Compound & Symmetry & Method & Remark & Result \\
\hline
tetragonal TcCoGa & I4mm, no. 107 & r2SCAN & - & shear elastic modulus 78 GPa; Young's modulus 210 GPa \\
film of tetragonal CoPt(001) on cubic SiGe(110) & - & r2SCAN+rVV10 & this method failed a lab check: work of separation & work of interfacial separation 3.74 J/m2 \\